calcium metaantimonate (P63/mcm)
functional: r²SCAN
hole mass in the heaviest direction: 5.29 mₑ
holes' distance to the next band at their edge: 0.31 eV
electrons' least distance to the next band, among the states near their edge: 0.86 eV
holes' least distance to the next band, among the states near their edge: 0.13 eV
distance from the electrons' edge to the other spin's: 0.00 eV
distance from the holes' edge to the other spin's: 0.00 eV

In3AsS3 (Amm2)
functional: r²SCAN
remark: or more
hole mass in the heaviest direction: 50 mₑ

wurtzite indium(III) arsenide (P63mc)
functional: r2SCAN+rVV10
hole mass in the heaviest direction: 0.84 mₑ
holes' distance to the next band at their edge: 0.00 eV
electrons' least distance to the next band, among the states near their edge: 0.76 eV
holes' least distance to the next band, among the states near their edge: 0.00 eV
mean mass of the heavier carrier: 0.64 mₑ
contrast between the electrons' and the holes' directions: 1.3
experiment: InAs (F-43m): hole mass = 0.4 m_e (averaged)

Br2CaP2 (P21)
functional: r2SCAN+rVV10
remark: or more
hole mass in the heaviest direction: 50 mₑ